Calculated properties

1. titanium diboride (No. 191), nitrogen at an interstitial site (Nᵢ), another low site, N next to 2 B and 3 Ti, 1.61 Å from the nearest ideal B site: r2SCAN meta-GGA minimum N-B distance 1.54 Å, minimum N-Ti distance 1.92 Å